First-principles data

r²SCAN+rVV10 predicts that Ba(AsF6)2 (P-1) has an elastic stiffness constant C$_{24}$ of -0.1 GPa, an elastic stiffness constant C$_{25}$ of -3.3 GPa, an elastic stiffness constant C$_{26}$ of -5.2 GPa, an elastic stiffness constant C$_{34}$ of 1.5 GPa, an elastic stiffness constant C$_{35}$ of -5.8 GPa and an elastic stiffness constant C$_{36}$ of 4.4 GPa.
r²SCAN+SOC gives Rb$_2$MnBr$_4$ (I4/mmm, tetragonal) a magnetocrystalline anisotropy coefficient of 0.0007 MJ/m³ and a magnetocrystalline anisotropy energy of 0.0010 meV per magnetic atom.
DFT-r2SCAN predicts that CuPdPtS$_4$ (Imma, orthorhombic) has a nearest-neighbour Cu–S distance of 2.27 Å, a nearest-neighbour Pd–S distance of 2.38 Å and a nearest-neighbour Pt–S distance of 2.38 Å.
r²SCAN+rVV10 predicts that tetragonal CsPb$_2$Br$_5$ (I4/mcm, tetragonal) has a Bader volume averaged over Cs sites of 36.2 Å^3, a Bader volume averaged over Pb sites of 24.2 Å^3 and a Bader volume averaged over Br sites of 36.6 Å^3.
r²SCAN+rVV10 gives Rb$_2$(O$_2$)$_2$Cl (P4$_2$/mnm, tetragonal) a local magnetic moment on O of 0.45 μ_B.
DFT-r2SCAN predicts that LiHg3 (P63/mmc) has an imaginary part of the interband dielectric function at 0.5 eV of 63, an imaginary part of the interband dielectric function at 0.75 eV of 44, an imaginary part of the interband dielectric function at 1 eV of 28, an imaginary part of the interband dielectric function at 1.25 eV of 26, an imaginary part of the interband dielectric function at 1.5 eV of 32 and an imaginary part of the interband dielectric function at 2 eV of 27.
DFT-r2SCAN gives Ca$_2$Pt$_4$Ge$_3$Sb (P-4m2, tetragonal) a volume per atom of 19.8 Å3/atom.
DFT-HSE06 predicts that C16H18O4 (P21/c) has a theoretical VBM–CBM gap of 4.39 eV.